First-principles data

crystal & symmetry & system & method & remark & result \\
\hline
hydroxylated m-ZrO$_2$($\bar{1}$11) slab with 4.5 bridge-bonded OH per nm² of surface & - & C atom (bonded to 2 H, C and S) of intact adsorbed EtSH, at a coverage of 0.75/nm² & r2SCAN+rVV10 & at best metastable, as a reacted form is lower & length of the C–H bond 1.09 angstrom; interatomic distance between bonded C atoms 1.52 angstrom; length of the C–S bond 1.83 angstrom; height relative to the topmost heavy atom of the surface before adsorption 2.0 angstrom \\
short-circuited SrRuO$_3$/BaTiO$_3$/SrRuO$_3$ (001) capacitor with a tetragonal P4mm film and SrO-terminated electrodes & - & 17 cation layers, TiO$_2$-terminated, -1% biaxial strain, cubic perovskite SrRuO$_3$ strained to match the film, abrupt interfaces, single domain & PBEsol with a finer k-mesh on r2SCAN+rVV10 geometries & the same calculation in HSE06 missed its lab check; sensitive to spin; a band edge is near the Fermi level in r2SCAN+rVV10, so carriers may spill into the film & electron SBH at the interface on the tail side of the polarization vector 0.96 eV; electron barrier Φ$_e$ at the interface with positive bound polarization charge 0.07 eV; φ$_{Bp}$ at the interface where P points from the electrode into the film 0.86 eV; hole Schottky barrier height with polarization pointing toward the interface 1.75 eV \\
gaseous B(SH) & - & name: (sulfanyl)boron & binary-encounter-Bethe (BEB) theory on Hartree-Fock orbitals with an ωB97M-V threshold & not checked against measurements & maximum total electron ionization cross section σ$_{max}$ 6.06 Å²; peak position of the electron-impact ionization cross section 61 eV \\
the aqueous cleavage of the Si-N bond of Si(NH2)2-NH in the ring Si(NH2)2NH(SiH2NH)2 (a cluster model of silicon nitride) by acid hydrolysis with H3O⁺ & - & 3 further explicit waters, etchant at 1 mol/L, associative path & ωB97M-V/SMD//B3LYP-D4 & this method missed its lab check & electronic energy of the reactant complex relative to the isolated reactants -98.0 kJ/mol; electronic energy of TS1 (Si–O bond formation) relative to the isolated reactants -77.1 kJ/mol; electronic energy of adduct IM1 with respect to the separated reactants -88.1 kJ/mol; TS2 electronic energy (2 × H transfer, vs. free reactants) -72.4 kJ/mol; ΔE$_{elec}$ of INT2 (adduct) vs. separated reactants -102.6 kJ/mol; ΔE$_{elec}$ of the third TS (2 H transfers) relative to the isolated reactants -55.8 kJ/mol \\
the gas-phase dissociative electron attachment e⁻ + TeO2Br2 → TeO2Br + Br⁻ & - & - & ωB97M-V//ωB97X-D3(BJ) & not checked against measurements & minimum energy thermochemically required for the reaction at 0 K -1.61 eV \\
β-Si3N4(0001) with 6.0 NH2 and 6.0 NH per nm² & - & reaction N-H* + SiH(NMe2)3 → N-Si(NMe2)3* + H2 (first ligand exchange), 1.50 nm² cell & HSE06-D3(BJ)//r2SCAN+rVV10 & r2SCAN+rVV10 missed its lab check on barriers & E$_a$ from the adsorbed state 1.95 eV; TS energy vs. separated reactants 1.26 eV; activation energy of the reverse reaction starting from the adsorbed products 1.48 eV \\
HI on the bare iridium (111) surface & - & coverage 0.98 per nm², reacted: split into I (on Ir) and H (on Ir), 1 I-H bond opened & r2SCAN+rVV10 & this method missed its lab check; other products may be lower & reactive adsorption energy E$_{ads}$ vs. gas-phase adsorbate (more negative = stronger binding) -2.66 eV \\
O-deficient site (V_O) with added Cl close to the a-Al$_2$O$_3$/a-InGaZnO$_4$ interface & - & in the amorphous InGaZnO$_4$, 0.2 Å away from interface 1 & r²SCAN & one site in one model; not checked against measurements & chlorine binding energy (positive when bound, relative to the free atom) for a charge-conserving reaction at q = +1 3.65 eV \\
TiN/Al$_{0.67}$Sc$_{0.33}$N/TiN stack in short circuit ((0001)-oriented wurtzite film, Ti-terminated (111) electrodes) & - & film thickness 10 cation planes, less abundant cation ordered in zigzag chains, rock-salt-structured TiN strained in-plane to match the film, atomically sharp interfaces, single-domain state & PBEsol with a finer k-mesh on r2SCAN+rVV10 geometries & the same calculation in r2SCAN+rVV10 missed its lab check; the electrode is strained by up to 5.6%; includes any change in the interface's bonding & change in electron barrier height on polarisation reversal (pointing away from the electrode minus towards it) -0.99 eV \\
TiSi$_2$ & Fddd & missing titanium atom (VTi), a < b < c & r²SCAN & not checked against measurements & migration volume for diffusion along [100] 8.4 Å³; ν$_0$ (Vineyard), a-axis hop 31 THz; magnitude of the unstable-mode frequency at the saddle point along the a direction 4.7 THz \\
gaseous SiCl2(SMe) & - & name: dichloro(methanethiolato)silicon & B2GP-PLYP-D3(BJ)//ωB97X-D3(BJ) & not checked against measurements & vertical ionization energy 8.24 eV; IE_ad 7.06 eV; vertical EA 1.56 eV; EA_ad 2.55 eV; vertical detachment energy of the anion 3.38 eV \\
hydroxylated monoclinic HfO2(-111), with 2.3 terminal OH and 2.3 bridging OH per nm² & - & reaction O-H* + Hf(MeCp)2Me(OMe) → O-Hf(MeCp)2(OMe)* + CH4 (first ligand exchange), 1.31 nm² cell & HSE06-D3(BJ)//r2SCAN+rVV10 & not checked against measurements & energy of adsorption before reaction, with negative values for bound states -1.84 eV; reaction energy from separated reactants to separated products, best site found -3.54 eV \\